First-principles data

Measurements on SnMgO3 (phase not stated) find an optical gap of 3.38 eV (film, direct allowed, spray-deposited from 1:1 Mg:Sn solution, annealed at 500 C, Tauc plot). DD-RSH-CAM with spin-orbit coupling gives rhombohedral SnMgO<sub>3</sub> (R3c) a calculated energy gap of 5.56 eV. HSE06 predicts that orthorhombic Hf<sub>31</sub>NiO<sub>64</sub> (Cmm2) has a calculated energy gap of 2.92 eV. HSE06 gives tetragonal AgLa<sub>5</sub>S<sub>8</sub> (I-4) a calculated energy gap of 2.41 eV. r2SCAN predicts that triclinic Nb<sub>8</sub>Na<sub>23</sub>O<sub>32</sub> (P1) has a calculated energy gap of 1.07 eV. r2SCAN+rVV10 gives monoclinic As<sub>2</sub>O<sub>5</sub> (P2<sub>1</sub>/c) a calculated energy gap of 2.03 eV. HSE06 gives orthorhombic MoWTe<sub>4</sub> (Pmma) a calculated energy gap of 1.09 eV. HSE06 gives rhombohedral SnHf<sub>16</sub>Zn<sub>15</sub>O<sub>48</sub> (R3) a calculated energy gap of 3.08 eV. HSE06 gives trigonal Al<sub>12</sub>Zr<sub>2</sub>HfC<sub>12</sub> (P-3m1) a calculated energy gap of 0.00 eV.